First-principles data

Crystal; Case; Theory; Remark; Thermodynamically stable charge state for all Fermi levels in the gap of amorphous InGaZnO4 [e]
V_O–2H complex near the interface of a-Al2O3 on a-InGaZnO4; depth in a-Al2O3 = 2.0 Å, relative to interface 2; HSE06 hybrid DFT; "one site in one model; shallow levels aren't counted; the passivant doesn't stay bonded at the defect; includes a wider rearrangement of the stack; its depth differs with its charge"; 4
near-interfacial V_O defect (neighbor substitution: 2 Hf → 2 La) in the all-amorphous HfO2/InGaZnO4 heterostructure; depth in a-HfO2 = 0.0 Å, relative to interface 1; r2SCAN meta-GGA; "one site in one model; shallow levels aren't counted; includes a wider rearrangement of the stack"; 0.00
H_i near the a-SiO2/a-InGaZnO4 interface; on the a-InGaZnO4 side, 1.0 Å from interface 1, bonds: 1 O at charge +1, 2 Ga at charge -1; r2SCAN meta-GGA; "one site in one model; shallow levels aren't counted"; 1